First-principles data

1. BiSnHgP (I212121), on the lattice of HgSnBiAs: r2SCAN mean distance to the nearest neighbour 2.714 Å, mean distance from the P site to its 4 nearest neighbours 2.644 Å
2. CsKPdH2 (I4mm), on the lattice of RbKPdH2: r2SCAN mean distance to the nearest neighbour 2.151 Å, mean distance from the Cs site to its 5 nearest neighbours 2.950 Å
3. MoNi2Cu (P4/mmm), on the lattice of MoPt2Cu: PBEsol mean distance to the nearest neighbour 2.684 Å, mean distance from the Ni site to its 12 nearest neighbours 2.710 Å
4. rock-salt cadmium(II) oxide, -2.4% uniaxial strain along [001], other dimensions held: r2SCAN mean distance to the nearest neighbour 2.296 Å, shortest distance from Cd to its first shell of neighbours 2.296 Å, longest distance from Cd to its first shell of neighbours 2.353 Å
5. Au3SiF7 (Cm), on the lattice of Ag3SiF7: PBEsol mean distance to the nearest neighbour 1.879 Å, mean distance from the Au site to its first shell of neighbours 2.568 Å
6. Al2In3NAs4 (R3m), on the lattice of In3Al2NP4: r2SCAN mean distance to the nearest neighbour 2.302 Å, mean distance from the As site to its 4 nearest neighbours 2.461 Å
7. scheelite-type SrMoO4 (I41/a), +4.5% biaxial strain in the (100) plane, other dimensions held: r2SCAN mean distance to the nearest neighbour 1.927 Å, shortest distance from Mo to its first shell of neighbours 1.778 Å, longest distance from Mo to its first shell of neighbours 1.782 Å
8. LiInTe2 (lithium indium ditelluride) (R-3m), on the lattice of LiLuTe2: r2SCAN mean distance to the nearest neighbour 3.018 Å, mean distance from the In site to its 6 nearest neighbours 3.002 Å
9. AlLaPAs (R3m), on the lattice of TlAlPAs: r2SCAN mean distance to the nearest neighbour 2.455 Å, mean distance from the La site to its 4 nearest neighbours 2.688 Å
10. Au2Y (I4/mmm), on the lattice of HfAu2: PBEsol mean distance to the nearest neighbour 2.872 Å, mean distance from the Y site to its 10 nearest neighbours 2.879 Å
11. PtNbSi2 (P4/nmm), on the lattice of NbNiSi2: r2SCAN mean distance to the nearest neighbour 2.511 Å, mean distance from the Pt site to its 8 nearest neighbours 2.490 Å
12. MoP (P-6m2), +2.25% shear strain between [11-20] and [1-100]: r2SCAN mean distance to the nearest neighbour 2.447 Å, shortest distance from Mo to its first shell of neighbours 2.447 Å, longest distance from Mo to its first shell of neighbours 2.460 Å
13. Y4Ca2SO7 (R3m), on the lattice of Ca2In4SO7: r2SCAN mean distance to the nearest neighbour 2.230 Å, mean distance from the Y site to its first shell of neighbours 2.232 Å
14. WN (tungsten mononitride) (P-62m), on the lattice of TaN: r2SCAN mean distance to the nearest neighbour 2.052 Å, mean distance from the W site to its first shell of neighbours 2.140 Å
15. wurtzite beryllia (P63mc), +3.6% shear strain between [11-20] and [0001]: r2SCAN mean distance to the nearest neighbour 1.635 Å, shortest distance from Be to its first shell of neighbours 1.635 Å, longest distance from Be to its first shell of neighbours 1.656 Å
16. Ga2Re2YC (P4/mmm), on the lattice of YMn2Ga2C: r2SCAN mean distance to the nearest neighbour 2.252 Å, mean distance from the Re site to its 2 nearest neighbours 2.012 Å
17. AlPt7 (Fm-3m), on the lattice of Ir7Al: r2SCAN mean distance to the nearest neighbour 2.712 Å, mean distance from the Pt site to its 12 nearest neighbours 2.712 Å
18. CdNaRbF6 (P312), +4.5% shear strain between [11-20] and [0001]: r2SCAN mean distance to the nearest neighbour 2.155 Å, longest distance from F to its first shell of neighbours 2.291 Å
19. Mo2Si (I4/mcm), +3.6% shear strain between [100] and [001]: r2SCAN mean distance to the nearest neighbour 2.499 Å, shortest distance from Mo to its first shell of neighbours 2.519 Å, longest distance from Mo to its first shell of neighbours 3.163 Å
20. LaCsSe2O8 (P-3m1), on the lattice of CsLaS2O8: r2SCAN mean distance to the nearest neighbour 1.826 Å, mean distance from the Se site to its 4 nearest neighbours 1.636 Å
21. rutile SnO2 (P42/mnm), +1.6% uniaxial strain along [110], other dimensions held: HSE06 mean distance to the nearest neighbour 2.063 Å, shortest distance from O to its first shell of neighbours 2.057 Å, longest distance from O to its first shell of neighbours 2.093 Å
22. Rb4H4TeS3 (P1), on the lattice of K4H4TeS3: PBEsol mean distance to the nearest neighbour 1.935 Å, mean distance from the Rb site to its first shell of neighbours 2.828 Å
23. Ag3Ru3MoTa (P-6m2), on the lattice of TaMoRu3Pt3: r2SCAN mean distance to the nearest neighbour 2.724 Å, mean distance from the Ag site to its 12 nearest neighbours 2.753 Å
24. AgCu5 (R32), on the lattice of RhCu5: r2SCAN mean distance to the nearest neighbour 2.530 Å, mean distance from the Ag site to its 12 nearest neighbours 2.573 Å